{"compound": "t-ZrO2 (110) slab in vacuum (P42/nmc, 6 cation layers)", "system": "hkl in the 3.6 × 3.6 × 5.2 Å cell setting, 1 HF/26 Å² adsorbed on each face", "method": "HSE06 on r2SCAN+rVV10 geometries", "remark": "not checked against measurements; the bare film is only metastable; it may have no barrier to the lower form; sensitive to the arrangement of H; only metastable", "ionization energy shift with respect to the bare film (referenced to the bulk band edge, average of both faces) [eV]": -0.03}
{"compound": "free-standing (011) slab of polar orthorhombic (Pca21) Hf0.5Zr0.5O2 with 8 cation layers", "system": "P ∥ c, alt. Hf/Zr planes, O swapped for NH on both sides, 3 per side per 37 Å²", "method": "one-shot HSE06 on r2SCAN+rVV10 orbitals and geometries", "remark": "not checked against measurements; the bare film is only metastable; it may have no barrier to the lower form; sensitive to the arrangement of H; only metastable", "ionization energy shift with respect to the bare film (referenced to the bulk band edge, average of both faces) [eV]": -0.94}